DFT results

Formula; Symmetry; Functional; Mean distance from Y to its 4 nearest neighbours [Å]
GaN₄ScY₂; Pm; r2SCAN; 2.230
Ga₉In₂N₁₂Y; P1; PBE; 2.203